Calculated properties

formula & system & method & remark & result \\
\hline
amorphous InGaZnO4 surface at a coverage of 6.9 OH per nm² & surface O atom (bonded to In, and to Ta of the adsorbate; accepting an H bond from O; 0.1 Å above the adsorbate-free surface's top heavy atom) beside intact adsorbed TaCl5, coverage 0.86 per nm² & r2SCAN+rVV10 & one small patch, and a learned potential made the glass; the surface is metastable, as it has a lower form; at best metastable, as a reacted form is lower; a bond of the surface opens & O–In bond length 2.26 Å; length of the O-Ta bond to the adsorbed species 1.82 Å; r(H···A) as hydrogen-bond acceptor from O–H 1.57 Å \\
gas-phase reaction InH2Br → InHBr + H & - & a collision-limit estimate on ωB97M(2)//PBE0-D3(BJ) & not checked against measurements & log10 of the upper-bound first-order rate constant (s⁻¹) in the high-pressure limit at 200 °C -15.1; log10 of the upper-bound first-order rate constant (s⁻¹) in the high-pressure limit at 300 °C -9.5; log10 of the upper-bound first-order rate constant (s⁻¹) in the high-pressure limit at 400 °C -5.6 \\
amorphous AlOF & ligand transfer F* + Al(CH3)3 → CH3* + AlF(CH3)2, which hands CH3 to a top Al atom (originally bonded to 4 F and 2 O), 1.39 nm² cell & HSE06-D3(BJ)//r2SCAN+rVV10 & not checked against measurements; one site of one small amorphous model; the starting site has a lower form & initial-state adsorption energy E_ads (negative values indicate binding) -1.52 eV; reaction energy ΔE = E(separated products) − E(separated reactants) 0.09 eV \\
rutile (110) TiO2/GeO2 SL & 2 and 1 cation planes in turn, stress-free, space group Cmmm, the ideal rutile cell's axes a ≤ b & r2SCAN+rVV10 & not checked against measurements & unit-cell edge length a 4.534 Å; b-axis lattice constant 4.534 Å; c 2.921 Å; volume per f.u. 30.02 Å3 \\